DFT results

PBEsol+DMFT run on Al11Co (P-3m1) finished: largest long-lived d-shell local moment in the paramagnetic state = 0.341 μB, highest instantaneous on-site magnetic moment of the d electrons = 1.378 μB